When Hg3GeS2F6 in P-3m1 is calculated with r2SCAN+rVV10, the valence-band hole effective mass within the ab plane is 5.3 m₀ and the c-axis hole effective mass is 1.6 m₀.

When AgF in P-6m2 is calculated with r²SCAN, the nearest-neighbour Ag–F distance is 2.46 Å.

We ran r²SCAN on Pt2CdSi in Pmmn and found that its formation energy per atom is -0.63 eV/atom.

When V6IrGa in Pm-3 is calculated with r²SCAN, the 3d-projected electron count per V site in the occupied bands is 4.0, the centroid of the occupied V 3d PDOS (EF = 0) is -1.75 eV, the 5d-projected electron count per Ir site in the occupied bands is 7.8, the centroid of the occupied Ir 5d PDOS (EF = 0) is -4.05 eV, the 4s-projected electron count per Ga site in the occupied bands is 1.2 and the centroid of the occupied Ga 4s PDOS (EF = 0) is -7.53 eV.

We ran r²SCAN on Sc2ZrN3 in Immm and found that its reflectance (λ = 450 nm) is 20 %, its reflectance (λ = 550 nm) is 3 %, its reflectance (λ = 633 nm) is 51 % and its reflectance (λ = 650 nm) is 63 %.

When Eu3BiO7 in P-1 is calculated with r²SCAN, the average QTAIM charge of Eu is 2.09 e, the average QTAIM charge of Bi is 2.59 e and the average QTAIM charge of O is -1.27 e.

When CdSeO3 in P2_1/c is calculated with r²SCAN, the energy above hull (E_hull) is 0.0 meV atom⁻¹, the atomization energy per atom is 3.54 eV/atom and the calculated density is 5.03 g/cm³.

When Y4Ru3Pd in P4/mmm is calculated with r²SCAN, the calculated E_gap is 0.00 eV.

We ran r2SCAN+rVV10 shifted to the HSE06 gap on Sr2IBrF2 in P4mm and found that its static refractive index n(0) is 1.83, its high-frequency dielectric constant is 3.33, its index of refraction n for 589 nm light is 1.86, its birefringence in the long-wavelength limit is 0.036, its Δn(589 nm) is 0.039 and its Abbe number Vd is 36.

We ran HSE on MnGa2I2Cl6 in C2/m and found that its calculated E_gap is 3.84 eV.

When Pd5Pt4Si4 in I4/m is calculated with r²SCAN, the ħω_p is 3.86 eV, the r.m.s. Fermi speed is 6.22 ×10⁵ m/s, the product of electrical resistivity ρ and carrier mean free path λ is 21.7 ×10⁻¹⁶ Ω m², the ωp,min is 3.28 eV, the ħω_p (max) is 4.82 eV and the ρλ product along the best axis is 14.9 ×10⁻¹⁶ Ω m².

We ran r²SCAN on MgMnRu2 in P4/mmm and found that its ħω_p is 5.11 eV, its r.m.s. Fermi speed is 5.40 ×10⁵ m/s, its product of electrical resistivity ρ and carrier mean free path λ is 11.4 ×10⁻¹⁶ Ω m², its ωp,min is 3.05 eV, its ħω_p (max) is 5.87 eV and its ρλ product along the best axis is 8.80 ×10⁻¹⁶ Ω m².

We ran r2SCAN+rVV10 on BeIBr in Ima2 and found that its CBM effective mass is 0.78 m₀.

When HfTi5Ru6 in Immm is calculated with r²SCAN, the ħω_p is 3.71 eV, the r.m.s. Fermi speed is 6.23 ×10⁵ m/s, the product of electrical resistivity ρ and carrier mean free path λ is 24.2 ×10⁻¹⁶ Ω m², the ωp,min is 3.56 eV, the ħω_p (max) is 3.82 eV and the ρλ product along the best axis is 23.2 ×10⁻¹⁶ Ω m².

We ran r²SCAN on Ca2Hf3O8 in C2/m and found that its C46 is -4.5 GPa.

We ran r²SCAN on Ni4Rh4Zn in I4/mmm and found that its CIELAB lightness is 86, its a* coordinate in CIELAB color space is 3, its b* is 3 and its C*ab is 4.

When NbVMo2 in Pmma is calculated with r²SCAN, the reflectance (λ = 450 nm) is 56 %, the reflectance (λ = 550 nm) is 60 %, the reflectance (λ = 633 nm) is 60 % and the reflectance (λ = 650 nm) is 60 %.

We ran r²SCAN on VRhIr6 in P4/mmm and found that its reflectance (λ = 450 nm) is 73 %, its reflectance (λ = 550 nm) is 72 %, its reflectance (λ = 633 nm) is 71 % and its reflectance (λ = 650 nm) is 72 %.

When Hf3CuSi3 in C2/m is calculated with r²SCAN, the ρλ product along the least favorable axis is 27.1 ×10⁻¹⁶ Ω m².

When A15 V3Co is calculated with r²SCAN, the V 3d PDOS at EF (states/eV/V atom) is 0.45 and the Co 3d PDOS at EF (states/eV/Co atom) is 0.48.

We ran r²SCAN on Mg4Pd2Cu in R-3m and found that its formation energy per atom is -0.41 eV/atom.

We ran r²SCAN on SrAu3Ga in P6_3/mmc and found that its reflectance (λ = 450 nm) is 64 %, its reflectance (λ = 550 nm) is 61 %, its reflectance (λ = 633 nm) is 58 % and its reflectance (λ = 650 nm) is 61 %.

When LaMgCuIn in F-43m is calculated with r²SCAN, the La 5d PDOS at EF (states/eV/La atom) is 0.66, the La 4f PDOS at EF (states/eV/La atom) is 0.10, the Cu 3d PDOS at EF (states/eV/Cu atom) is 0.077, the In 5s PDOS at EF (states/eV/In atom) is 0.017 and the In 5p PDOS at EF (states/eV/In atom) is 0.46.

We ran r2SCAN+rVV10 on CsK4AgP2 in P63/mmc and found that its in-plane electron effective mass m*ab is 0.32 m₀ and its effective mass of electrons along the crystallographic c axis is 0.20 m₀.